According to LDA, polar orthorhombic (Pca21) HfO2 with Sn on 6.25% of the cation sites ((111) film at +2% biaxial strain, one quasi-random Hf30Sn2O64 cell) (remark: not checked against measurements) has a unit-cell parameter a of 5.239 Å, a unit-cell dimension along the b axis of 5.015 Å and a c lattice parameter of 5.030 Å.